Formula; Space group; Theory; Result
CrCoAs; Pnma; r²SCAN; "average Bader volume per Cr atom 11.1 Å3; average Bader volume per Co atom 11.7 Å3; average Bader volume per As atom 17.1 Å3"
Zr2MnIr; P4/mmm; r²SCAN; "average Bader volume per Zr atom 14.9 Å3; average Bader volume per Mn atom 19.2 Å3; average Bader volume per Ir atom 23.7 Å3"
BiCu₂O₂(PO₄); Pnma; r2SCAN+U; "average Bader volume per Bi atom 18.9 Å3; average Bader volume per Cu atom 9.9 Å3; average Bader volume per P atom 2.8 Å3; average Bader volume per O atom 13.0 Å3"
Ag6RhF12; R-3; r²SCAN; "average Bader volume per Ag atom 17.5 Å3; average Bader volume per Rh atom 11.5 Å3; average Bader volume per F atom 13.3 Å3"